DFT results

Task: estimate the TPSS result for Sc2HfN2 (Immm).
Answer: density of states within about 0.4 eV of the Fermi energy 0.465 states/eV per atom

Task: estimate the HSE result for Ti2MoZr6N3 (C2/m) (-2% uniaxial strain parallel to [010]).
Answer: density of states within about 0.4 eV of the Fermi energy 0.512 states/eV per atom, energy difference ΔE with respect to the unstrained lattice 3.272 meV per atom and uniaxial stress (tension positive) -2.873 GPa

Task: estimate the GGA-PBEsol result for Mg2Pb2SnS5 (R3m) (+2.4% axial strain along [0001] at fixed cross-section).
Answer: energy difference ΔE with respect to the unstrained lattice 4.201 meV per atom and uniaxial stress (tension positive) 2.523 GPa

Task: estimate the r²SCAN result for HfAlSi (P-62m).
Answer: formation energy per atom -0.48 eV/atom

Q: What does HSE give for Cu2InAlTeSe3 (P1)?
A: The formation energy per atom is -0.63 eV/atom.

Task: estimate the PET-MAD-S 1.6 (machine-learned potential) result for Pb5HgSe3Te3 (P3m1) (remark: doubtful: the cell is unstable against strain in DFT).
Answer: stiffness matrix element C11 32.09 GPa, stiffness matrix element C12 62.99 GPa, stiffness matrix element C13 35.10 GPa, stiffness matrix element C33 61.95 GPa and stiffness matrix element C44 -14.52 GPa

Q: What does BEEF-vdW give for CaMgAu2Ga (I-4m2)?
A: The formation energy per atom is -0.57 eV/atom.

Q: What does PBEsol+D3(BJ)+SOC give for ordered Ge0.5Si0.5C (P-6m2) (-0.5% uniaxial strain parallel to [11-20])?
A: The calculated band gap is 1.52 eV.

Task: estimate the GGA-PBEsol result for LaZnGa2Al4 (P4/mmm) (remark: without LO-TO splitting).
Answer: maximum zone-center phonon frequency (no LO-TO splitting) 339 1/cm

Task: estimate the HSE result for BaLaAg2Sn2 (P-3m1) (remark: doubtful: it includes the strain energy of another functional's geometry).
Answer: formation energy per atom -0.64 eV/atom

Q: What does r²SCAN give for HgCrF6 (R-3)?
A: The wavenumber of the lowest-lying optical phonon at the Brillouin zone centre (negative if imaginary) is 97.63 1/cm.

Task: estimate the HISS+SOC result for ordered InTe0.5Se0.5 (Cm) (+1% uniaxial strain parallel to [010]).
Answer: calculated smallest valence-to-conduction band gap at the same k-point 1.709 eV